Compound & Symmetry & Theory & Ionisation energy [eV] \\
\hline
AgPaO3 (01-12) surface & R-3c, #167 & r2SCAN & 6.23 \\